When Ti2VO6 (No. 14) is calculated with r²SCAN+U, the density is 4.42 g/cc and the ΔE vs. competing phases is 9 meV per atom.